Simulation summary

| Crystal | Case | Functional | Remark | (0/-1) transition level above the valence band maximum under -2% biaxial (001) in-plane strain, for the lowest-energy orientation [eV] | (0/-1) transition level above the valence band maximum under +2% biaxial (001) in-plane strain, for the lowest-energy orientation [eV] | Thermodynamic transition level (0/-1) relative to the valence band maximum, uniaxial stress along [110] giving -1% strain, energetically preferred orientation [eV] | Thermodynamic transition level (0/-1) relative to the valence band maximum, uniaxial stress along [110] giving +1% strain, energetically preferred orientation [eV] |
|---|---|---|---|---|---|---|---|
| silicon (Si) | osmium interstitial defect, in its lowest form at each charge | HSE06 | a charge isn't stable at this strain | 0.968 | 0.962 | 1.040 | 1.088 |